Calculated properties

Compound	Symmetry	Method	Excess enthalpy over a mechanical mixture of I4/mcm Ta₂Co and I4/mcm Ta₂Ni [meV/atom]
Ta₄CoNi	#97	PET-OMat-S (machine-learned potential)	0.063